We ran r2SCAN meta-GGA on the F–F complex, with each F sitting off-centre in its own Mo vacancy, in Mo (#229) (108-site supercell) (remark: the two sharing one site, which wasn't tried, may be lower) and found that its d(F–F) in the lowest-energy structure found is 2.32 Å.